formula  space group  case  functional  result
monoclinic NiAg2CuIr3  No. 8  -  HSE06  electronic density of states near the Fermi level (within about 0.4 eV) 0.610 states/eV per atom; energy relative to the composition-weighted average of NiAg2Cu4 and NiAg2Ir4 in their Cm forms 34.05 meV/atom
monoclinic Pd2Cu2Sn (110)  No. 12  d_slab = 10.1 Å  r2SCAN+SOC  calculated electronic band gap 0.00 eV
tetragonal CaRh2Ge2 (100)  No. 129  d_slab = 6.3 Å  PBEsol  surface energy per unit area 1.30 J m-2
Hg6TeS5  P1  -  r2SCAN  orientationally averaged effective hole mass (harmonic average) 0.837 m₀